Calculated properties

crystal	space group	method	crystal density [g/cc]	signed distance to the hull of all other phases (positive above) [meV atom⁻¹]	cohesion energy [eV per atom]
Cu3N2I3	Pmma, no. 51	r2SCAN meta-GGA	4.80	20	3.27